{"formula": "tetragonal ZnGa2Te4(100)/cubic AlP(100) junction", "xc": "r2SCAN+rVV10", "shortest distance across [Å]": 2.27, "interface dipole [eV]": -0.342}
{"formula": "C54 RuAl2(001)/hexagonal GaS(0001) junction", "xc": "r2SCAN+rVV10", "work of separation [J/m²]": 0.478, "shortest distance across [Å]": 2.43, "interface dipole [eV]": 0.121}
{"formula": "I-42d ZnSnSb2(110) on P4mm BaTiO3(210)", "xc": "r2SCAN+rVV10 with HSE06 band edges", "valence offset (film less substrate) [eV]": 3.17, "conduction offset (film less substrate) [eV]": 0.252}
{"formula": "orthorhombic GeAsSe(001)/orthorhombic Sr3GeO(010) junction", "xc": "r2SCAN+rVV10", "work of separation [J/m²]": 0.986, "shortest distance across [Å]": 2.90, "interface dipole [eV]": 2.76}
{"formula": "R-3m CuGaO2(01-12) on F-43m InAs(110)", "xc": "r2SCAN+rVV10 with HSE06 band edges", "valence offset (film less substrate) [eV]": -0.708, "conduction offset (film less substrate) [eV]": 1.44}
{"formula": "rhombohedral LaAlO3(01-12)/cubic AgCl(100) junction", "xc": "r2SCAN+rVV10", "shortest distance across [Å]": 2.40}
{"formula": "P-3m1 Nd2O2S(0001) on I-42d CuInSe2(101)", "xc": "r2SCAN+rVV10 with HSE06 band edges", "remark": "4f levels left out", "valence offset (film less substrate) [eV]": -0.967, "conduction offset (film less substrate) [eV]": 2.18}
{"formula": "fluorite-type PtIn2(111)/monoclinic Ba2Bi2O5(10-1) junction", "xc": "r2SCAN+rVV10", "remark": "this method failed a lab check: work of separation", "work of separation [J/m²]": 0.659}
{"formula": "B1 NaH(100)/triclinic HfZrO4(101) [baddeleyite (-101)] junction", "xc": "r2SCAN+rVV10", "work of separation [J/m²]": 1.10, "shortest distance across [Å]": 2.00, "interface dipole [eV]": -1.87}
{"formula": "Sr2CaO3", "sg": "P-3m1", "xc": "r²SCAN", "shear modulus [GPa]": 64, "Young's modulus [GPa]": 159}
{"formula": "hexagonal YSF(0001)/rhombohedral Al2O3(0001)", "xc": "r2SCAN+rVV10 with HSE06 band edges", "valence offset (film less substrate) [eV]": 1.61, "conduction offset (film less substrate) [eV]": -3.06}
{"formula": "hexagonal Zr(0001)/orthorhombic ZrPtGe(100) junction, coincidence cell 3", "xc": "r2SCAN+rVV10", "work of separation [J/m²]": 3.75, "shortest distance across [Å]": 2.60, "contact potential [eV]": -0.599}
{"formula": "cubic BaTe(100)/InSe(0001) [P63/mmc] junction", "xc": "r2SCAN+rVV10", "work of separation [J/m²]": 0.297, "shortest distance across [Å]": 3.72, "interface dipole [eV]": -0.195}
{"formula": "junction between Ge and SiGe (68.75% Ge) (substrate: Si0.3125Ge0.6875(110))", "xc": "HSE06 + SOC", "electron barrier from the first layer into the second [eV]": 7.84e-05, "hole barrier from the first layer into the second [eV]": 0.328, "theoretical first layer's gap [eV]": 0.624, "theoretical second layer's gap [eV]": 0.952}
{"formula": "(111)-oriented LiPd4Zn8 surface", "sg": "I4/mmm", "xc": "r²SCAN", "surface energy [J/m2]": 1.16}
{"formula": "monolayer PtTe2 on AuIn2(111)", "xc": "r2SCAN+rVV10 with HSE06 band edges", "remark": "this method failed a lab check: a barrier's change between two contacts, against spectra", "electron barrier [eV]": 0.673, "hole barrier [eV]": -0.0216}
{"formula": "Ca(111)/ζ-Fe2N-structured W2C(111)", "xc": "r2SCAN+rVV10", "work of separation [J/m²]": 2.43, "work of adhesion (at most twice the metal's surface energy) [J/m²]": 1.12, "contact angle [degrees]": 0, "spacing [Å]": 1.81}
{"formula": "I41md NbP(101) on F-43m InP(110)", "xc": "r2SCAN+rVV10", "remark": "this method failed a lab check: work of separation", "work of separation [J/m²]": 1.70}
{"formula": "LaAu4In2", "sg": "I4/mmm", "xc": "r²SCAN", "volume [Å³/atom]": 21.2}
{"formula": "orthorhombic MoGe2(101)/fcc Ni(100) junction", "xc": "r2SCAN+rVV10", "work of separation [J/m²]": 4.41, "shortest distance across [Å]": 2.26, "contact potential [eV]": -0.366}
{"formula": "P41212 TeO2(100) on P42/mnm CoF2(100)", "xc": "r2SCAN+rVV10 with HSE06 band edges", "valence offset (film less substrate) [eV]": -0.349, "conduction offset (film less substrate) [eV]": -1.19}
{"formula": "M'-type GdTaO4(001)/hexagonal AlN(11-20)", "xc": "r2SCAN+rVV10 with HSE06 band edges", "remark": "4f levels left out", "valence offset (film less substrate) [eV]": -0.771, "conduction offset (film less substrate) [eV]": -0.813}
{"formula": "tetragonal Ca4Sb2O(001)/cubic PbS(100)", "xc": "r2SCAN+rVV10 with HSE06 band edges", "valence offset (film less substrate) [eV]": 0.338, "conduction offset (film less substrate) [eV]": 1.26}
{"formula": "CrB-type TaB(010)/rhombohedral BaSnF6(10-10) junction", "xc": "r2SCAN+rVV10", "shortest distance across [Å]": 1.93, "interface dipole [eV]": 0.465}